First-principles data

amorphous In-Zn oxide (In:Zn = 2:1), O atom (of a hydroxyl; neighbours Zn at 1.91 Å (which has 4 O), In at 2.29 Å (6 O); H at 0.974 Å; 0.97 Å from the defect) at an O vacancy holding two H (charge +2; as one H on metal and a hydroxyl; the missing O was bonded to 4 In; nearest metals In at 2.1 Å, In at 2.3 Å, In at 2.3 Å, In at 2.7 Å and Zn at 3.7 Å) | HSE06 ΔSCF on r2SCAN geometries (remark: a learned potential made the glass; without the cell's charged background, about 0.2 eV higher per unit of positive charge) | core-level O 1s binding-energy shift (relative to its element's mean in the defect-free film) 1.30 eV
w-AlN, S<sub>N</sub>-S<sub>N</sub> complex, charge 0, atom: S with 4 Al at 2.14 to 2.25 Å, part of the defect | r2SCAN ΔSCF (remark: such values missed their lab check, which had only other elements) | core-level S 2p binding-energy shift (relative to S on N's site at charge +1) -1.36 eV | initial-state part of the S 2p shift (relative to S on N's site at charge +1) -1.11 eV | final-state (screening) part of the S 2p shift (relative to S on N's site at charge +1) -0.25 eV
surface-hydroxylated m-HfO<sub>2</sub>(-111) (2.3 OH_t and 2.3 OH_br per nm²), Cl atom (in Cl3Ge; bonded to Ge, and to Hf of the surface; one of 2 alike) of reacted GeCl4 (split into Cl3Ge (on Hf and O) and Cl (on Hf)), surface concentration Γ = 0.76 nm⁻² | r2SCAN+rVV10 (remark: other products may be lower) | bond length Cl-Ge 2.37 Å | bond length Cl-Hf (to the surface) 2.76 Å | height above the adsorbate-free surface's top heavy atom 1.0 Å
Mo(CH3C(O)CHC(CH2)O)(acac) adsorbed on Mo(111), acac: acetylacetonate | rev-vdW-DF2 | shortest bond from adsorbate Mo to surface Mo 2.53 Å | shortest bond from adsorbate C to surface Mo 2.27 Å | shortest bond from adsorbate O to surface Mo 2.01 Å | longest C-C bond length within the adsorbate 1.51 Å | longest C-O bond length within the adsorbate 1.38 Å | longest Mo-O bond length within the adsorbate 2.20 Å